Computed values

With DFT (PBEsol), we obtain for GaAl2As3 (Imm2) (at 1.5 GPa) a lattice constant a of 3.989 Å, a lattice constant b of 11.96 Å, a lattice constant c of 5.634 Å, a density of 4.305 g/cm³, a mean distance to the nearest neighbour of 2.440 Å and a shortest distance from As to its first shell of neighbours of 2.438 Å.